1. Tl$_{2}$Eu (P6$_{3}$/mmc): DFT (PBEsol) enthalpy of formation -0.39 eV/atom
2. Cr$_{2}$PCl (P4mm): rev-vdW-DF2 enthalpy of formation -0.09 eV/atom
3. Cd$_{5}$S$_{2}$SeTe$_{2}$ (R3m): DFT-LDA (remark: doubtful: it includes the strain energy of another functional's geometry) enthalpy of formation -0.45 eV/atom
4. strontium stannate (Imma): PBEsol+D3(BJ) enthalpy of formation -2.49 eV/atom